Computed values

Within DFT-PBEsol, an Au₈In(100) slab (space group C2/m) (8.6 Å film) is found to have a surface energy σ of 1.10 J/m^2.

a L10 VPt(110) slab (5.7 Å film) was studied in r2SCAN+SOC, where its surface energy σ equals 2.80 J/m^2.

a HfZr₅C₄(100) slab (space group C2/m) (20.8 Å film) was studied in DFT (r2SCAN), where its surface energy σ equals 1.47 J/m^2.

an IrIn₂(100) slab (space group I4/mcm) (12.8 Å film) was studied in hybrid DFT (HSE06) (remark: doubtful: it includes the strain energy of another functional's geometry), where its surface energy σ equals 1.16 J/m^2.

Within DFT-PBEsol, the (11-20) surface of HfTa2NbC4 (space group R3m) (4.8 Å film) is found to have a surface energy σ of 3.79 J/m^2.

a HfAu₅Zn₄(110) slab (space group P4/mmm) (4.4 Å film) was studied in SevenNet-l3i5 (machine-learned potential), where its surface energy σ equals 0.79 J/m^2.

a Pt₂AuZn₇(112̄0) slab (space group P3m1) (8.5 Å film) was studied in r2SCAN+D3(BJ)-ATM+SOC (remark: doubtful: it includes the strain energy of another functional's geometry), where its surface energy σ equals 1.15 J/m^2.

The (10-10) surface of TiCu2 (space group P63/mmc) (4.2 Å film) was studied in HSE12 (remark: doubtful: it includes the strain energy of another functional's geometry), where its surface energy σ equals 1.73 J/m^2.

Within DFT-PBEsol, a BeCdZnTe₃(112̄0) slab (space group P3m1) (8.5 Å film) is found to have a surface energy σ of 0.26 J/m^2.

Within DFT-PBEsol, the (010) surface of InAlN2 (space group Pna21) (13.3 Å film) is found to have a surface energy σ of 1.88 J/m^2.

Within DFT (r2SCAN), the (110) surface of SrCa2Au3 (space group P4/mmm) (5.1 Å film) is found to have a surface energy σ of 0.62 J/m^2.

Within WC, a Pd₂AuCu₂(001) slab (space group C2/m) (4.3 Å film) (remark: doubtful: it includes the strain energy of another functional's geometry) is found to have a surface energy σ of 2.08 J/m^2.

The (110) surface of Nb5CrMn4 (space group P4/mmm) (6.4 Å film) was studied in PET-OMat-S (machine-learned potential), where its surface energy σ equals 2.42 J/m^2.

The (10-10) surface of Y3AgAl3Ge2 (space group P-62m) (12.1 Å film) was studied in DFT-PBEsol, where its surface energy σ equals 1.24 J/m^2.

Within r2SCAN+D3(BJ)-ATM, a Sc₃RhGa₂(110) slab (space group P4/mmm) (9.3 Å film) is found to have a surface energy σ of 1.57 J/m^2.

Within DFT-PBEsol, an Au₂GeBi₂(100) slab (space group P1̄) (7.9 Å film) is found to have a surface energy σ of 0.49 J/m^2.

Within HSE12, the (110) surface of Nb4Mo (space group I4/m) (15.4 Å film) (remark: doubtful: it includes the strain energy of another functional's geometry) is found to have a surface energy σ of 2.55 J/m^2.

a Cr₄AuGaC₂(112̄0) slab (space group P6̄m2) (4.3 Å film) was studied in MACE-MPA-0 (machine-learned potential), where its surface energy σ equals 2.12 J/m^2.

a Pt₂Al₃(112̄0) slab (space group P3̄m1) (4.2 Å film) was studied in DFT (r2SCAN), where its surface energy σ equals 1.59 J/m^2.

a TaNb₂Mo₃(010) slab (space group Cmmm) (4.6 Å film) was studied in r2SCAN+rVV10, where its surface energy σ equals 2.97 J/m^2.

a Ti₅RuFe₄(110) slab (space group P4/mmm) (8.3 Å film) was studied in DFT (r2SCAN), where its surface energy σ equals 2.90 J/m^2.

an YScTe(100) slab (space group P4/nmm) (12.6 Å film) was studied in DFT (r2SCAN), where its surface energy σ equals 0.90 J/m^2.

an Au₃Ag₂In₂(100) slab (space group C2/m) (5.9 Å film) was studied in BEEF-vdW (remark: doubtful: it includes the strain energy of another functional's geometry), where its surface energy σ equals 0.55 J/m^2.

a V₅Pd₇(110) slab (space group C2/m) (10.3 Å film) was studied in optPBE-vdW (remark: doubtful: it includes the strain energy of another functional's geometry), where its surface energy σ equals 2.14 J/m^2.